Simulation summary

amorphous TiO2 surface bearing 4.1 OH groups per nm², HfCl4 adsorbed on a full inhibitor layer of pyridine (bound by pyridine + H* → C5H6N*; 1.4 per nm²), 1.46 nm² slab cell, gas phase at 10 Pa | transition-state theory on optB88-vdW//r2SCAN+rVV10 (remark: not checked against measurements; one patch of a glass that a learned potential made; the reference layer relaxed to a lower form; with estimated vibrations) | log₁₀ of the equilibrium fractional surface coverage of the undissociated molecule at 250 °C, reactions excluded 0.0
clean Ru(0001) surface, RuO4 adsorbed on a full inhibitor layer of butylphosphonic acid (bound by BuPO3H2 → PC4H10O3* + ½ H2; 5.7 per nm²), less one molecule per cell,, 1.57 nm² slab cell, gas phase at 10 Pa | transition-state theory on rev-vdW-DF2//r2SCAN+rVV10 (remark: not checked against measurements; it binds more strongly between the inhibitors; the adsorbed precursor is ionized, so this holds only at about one per cell; the reference layer relaxed to a lower form; with estimated vibrations) | log₁₀ of the equilibrium fractional surface coverage of the undissociated molecule at 250 °C, reactions excluded -0.2
bare W(110), MoO2Cl2 adsorbed on a full inhibitor layer of (dimethylamino)trimethylsilane (bound by SiMe3(NMe2) → SiC5H14N* + ½ H2; 2.0 per nm²), less one molecule per cell,, 1.48 nm² cell, gas at 10 Pa | transition-state theory on rev-vdW-DF2//r2SCAN+rVV10 (remark: not checked against measurements; the adsorbed precursor has a lower state, perhaps behind a barrier; with estimated vibrations) | log₁₀ of the equilibrium fractional surface coverage of the undissociated molecule at 400 °C, reactions excluded 0.0
H–Si(110) (every top-layer Si singly H-terminated), MoO2Cl2 adsorbed, 1.25 nm² slab cell, gas phase at 10 Pa | transition-state theory on r2SCAN+rVV10 (remark: not checked against measurements) | log₁₀ of the equilibrium fractional surface coverage of the undissociated molecule at 250 °C, reactions excluded -9.8
amorphous SiO2 surface bearing 4.1 OH groups per nm², tetrakis(dimethylamido)hafnium adsorbed on a full inhibitor layer of methanesulfonic acid (bound by MeSO3H + OH* → CH3SO3* + H2O; 3.4 per nm²), less one molecule per cell,, 1.45 nm² slab cell, gas phase at 10 Pa | transition-state theory on rev-vdW-DF2//r2SCAN+rVV10 (remark: not checked against measurements; one patch of a glass that a learned potential made; the slab has a lower form; with estimated vibrations) | log₁₀ of the equilibrium fractional surface coverage of the undissociated molecule at 250 °C, reactions excluded -13.6
a-HfO2 (6.7 OH/nm²) after dissociative adsorption of MoCl5 into MoCl4* and Cl*, H2 adsorbed, 1.19 nm² slab cell, gas phase at 10 Pa | transition-state theory on HSE06-D3(BJ)//r2SCAN+rVV10 (remark: not checked against measurements; one patch of a glass that a learned potential made) | log₁₀ of the equilibrium fractional surface coverage of the undissociated molecule at 250 °C, reactions excluded -8.1
native cobalt oxide, modelled as wurtzite CoO(0001) with 5.7 bridging OH/nm², tricarbonyl(trimethylenemethane)ruthenium adsorbed on a full inhibitor layer of acetylacetone (enol) (bound by Hacac + OH* → C5H7O2* + H2O; 2.8 per nm²), less one molecule per cell,, 1.40 nm² slab cell, gas phase at 10 Pa | transition-state theory on HSE06-D3(BJ)//r2SCAN+rVV10 (remark: not checked against measurements; with estimated vibrations) | log₁₀ of the equilibrium fractional surface coverage of the undissociated molecule at 250 °C, reactions excluded -8.1
amorphous Si3N4 with 4.3×10¹⁴ cm⁻² NH2 and 4.3×10¹⁴ cm⁻² NH, MoCl5 adsorbed on a full inhibitor layer of butanoic acid (bound by nPrCOOH + NH2* → C4H7O2* + NH3; 4.3 per nm²), less one molecule per cell,, 1.16 nm² slab cell, gas phase at 10 Pa | transition-state theory on rev-vdW-DF2//r2SCAN+rVV10 (remark: not checked against measurements; one patch of a glass that a learned potential made; the slab has a lower form; with estimated vibrations) | log₁₀ of the equilibrium fractional surface coverage of the undissociated molecule at 400 °C, reactions excluded -9.0
clean Co(0001) surface, HfCl4 adsorbed on a full inhibitor layer of butanethiol (bound by BuSH → C4H9S* + ½ H2; 6.1 per nm²), 1.47 nm² slab cell, gas phase at 10 Pa | transition-state theory on rev-vdW-DF2//r2SCAN+rVV10 (remark: not checked against measurements; with estimated vibrations) | log₁₀ of the equilibrium fractional surface coverage of the undissociated molecule at 250 °C, reactions excluded -11.0
TiN (100), bare, tricarbonyl(trimethylenemethane)ruthenium adsorbed on a full inhibitor layer of butanal (bound by butanal → C4H7O* + ½ H2; 5.6 per nm²), less one molecule per cell,, 1.78 nm² slab cell, gas phase at 10 Pa | transition-state theory on optB88-vdW//r2SCAN+rVV10 (remark: not checked against measurements; with estimated vibrations) | log₁₀ of the equilibrium fractional surface coverage of the undissociated molecule at 250 °C, reactions excluded -8.3
clean Cu(111) surface, H2O adsorbed on a full inhibitor layer of iodoethane (bound by EtI → C2H5* + I*; 2.7 per nm²), 1.48 nm² slab cell, gas phase at 10 Pa | transition-state theory on r2SCAN+rVV10 (remark: this method missed its lab check on layers' densities and losses) | log₁₀ of the equilibrium fractional surface coverage of the undissociated molecule at 250 °C, reactions excluded -10.4
amorphous Al2O3 with 7.2 OH per nm², H2O adsorbed on a full inhibitor layer of ethanol (bound by EtOH + OH* → C2H5O* + H2O; 5.4 per nm²), 1.11 nm² cell, gas at 10 Pa | transition-state theory on rev-vdW-DF2//r2SCAN+rVV10 (remark: r2SCAN+rVV10 missed its lab check on layers' densities and losses; one patch of a glass that a learned potential made; the reference surface relaxed to a lower form; the slab has a lower form) | log₁₀ of the equilibrium fractional surface coverage of the undissociated molecule at 250 °C, reactions excluded -5.1
clean Mo(110) surface, MoO2Br2 adsorbed on a full inhibitor layer of aniline (bound by aniline → C6H6N* + ½ H2; 2.6 per nm²), 1.54 nm² slab cell, gas phase at 10 Pa | transition-state theory on optB88-vdW//r2SCAN+rVV10 (remark: not checked against measurements; the adsorbed precursor has a lower state, perhaps behind a barrier; the inhibitors move aside, over an unknown barrier; with estimated vibrations) | log₁₀ of the equilibrium fractional surface coverage of the undissociated molecule at 400 °C, reactions excluded -7.2
bare C54-TiSi2(001), bis(dimethylamino)dimethylsilane adsorbed, 1.57 nm² cell, gas at 10 Pa | transition-state theory on r2SCAN+rVV10 (remark: not checked against measurements; the slab has a lower form) | log₁₀ of the equilibrium fractional surface coverage of the undissociated molecule at 250 °C, reactions excluded -3.9
m-ZrO2(-111) hydroxylated with 4.5 bridging OH nm⁻², tetrakis(dimethylamido)zirconium adsorbed on a full inhibitor layer of bis(dimethylamino)dimethylsilane (bound by SiMe2(NMe2)2 + H* → SiC4H12N* + C2H7N; 2.3 per nm²), 1.33 nm² slab cell, gas phase at 10 Pa | transition-state theory on optB88-vdW//r2SCAN+rVV10 (remark: not checked against measurements; the reference layer relaxed to a lower form; with estimated vibrations) | log₁₀ of the equilibrium fractional surface coverage of the undissociated molecule at 250 °C, reactions excluded -8.1
OH/4H-SiC(0001) (one OH on every first-layer Si), butanethiol adsorbed, 0.98 nm² slab cell, gas phase at 10 Pa | transition-state theory on HSE06-D3(BJ)//r2SCAN+rVV10 (remark: not checked against measurements; on the hexagonally stacked one of this polytype's two terraces) | log₁₀ of the equilibrium fractional surface coverage of the undissociated molecule at 250 °C, reactions excluded -8.6